First-principles data

With r²SCAN, we obtain for vanadium arsenide(010) surface [Cmcm] a work function Φ of 5.05 eV.

Calculations on SrAg2Si2(103) surface [I4/mmm] with PBE yield a work function Φ of 3.70 eV.

With r2SCAN+rVV10, we obtain for BaYb4Si5(010) surface [Cmcm] a work function Φ of 2.45 eV.

With r²SCAN, we obtain for WMnB(001) surface [Pnma] a work function Φ of 4.10 eV.

Calculations on the (100) surface of BaMo4P4 [Cmmm] with PBE yield a work function Φ of 1.29 eV.

With r²SCAN, we obtain for the (100) surface of RaPtSi [P213] a work function Φ of 2.72 eV.

Calculations on Er5Pt3(211) surface [I4/mcm] with r²SCAN yield a work function Φ of 2.91 eV.

Calculations on the (001) surface of CsIr2B2 [I4/mmm] with r²SCAN yield a work function Φ of 1.37 eV.

Calculations on the (11-20) surface of BaMo3P3 [P63/m] with PBE yield a work function Φ of 4.25 eV.

Calculations on Hf2ReAu(311) surface [Fm-3m] with r2SCAN+rVV10 yield a work function Φ of 3.80 eV.

With r2SCAN+rVV10, we obtain for the (110) surface of YbC2 [I4/mmm] a work function Φ of 3.10 eV.

With PBE, we obtain for fcc rhodium(331) surface a work function Φ of 4.71 eV. As measured, Rh (Fm-3m) has a work function of 4.98 eV (thermionic).